[r2SCAN+rVV10] Mg and Ti co-doped wurtzite GaN (8.33% and 8.33% of cation sites, respectively), single-domain (0001) epitaxial film, +2% biaxial strain, alloy modeled by one Ga₄₀Mg₄Ti₄N₄₈ SQS (remark: this method missed its lab check): effective piezoelectric coefficient d33,f of a clamped film along the film normal = 4.51 pm/V
[HSE06] Mo-doped polar orthorhombic (Pca2_1) HfO₂ with Mo on 12.5% of the cation sites and compensating vacancies on 6.25% of the cation sites, fully relaxed, one Hf₂₆Mo₄O₆₄ special quasirandom structure (SQS), single-domain, x_1 along the long axis and x_3 along P, with P referenced to fluorite (remark: not checked against measurements; functionals disagree widely): substrate-clamped piezoelectric response d33,f along c = -3.21 pm/V
[PBEsol] Pca2₁ Hf₀.₅Zr₀.₅O₂ with 6.25% Y on cation sites, compensated by vacancies on 1.56% of O sites, (001) film with εxx = εyy = -2% in the film plane, one quasirandom Hf₁₅Zr₁₅Y₂O₆₃ supercell, monodomain, index 1 for the long axis, index 3 for the polarization direction relative to fluorite (remark: not checked against measurements): effective piezoelectric coefficient d33,f of a clamped film along the film normal = -2.04 pm/V
[LDA] ZrO₂:Ti (Pca2₁, Ti on 6.25% of cation sites), (111) film with εxx = εyy = -1% in the film plane, one quasirandom Zr₃₀Ti₂O₆₄ supercell, monodomain, index 1 for the long axis, index 3 for the polarization direction relative to fluorite (remark: not checked against measurements): effective piezoelectric coefficient d33,f of a clamped film along the film normal = -1.88 pm/V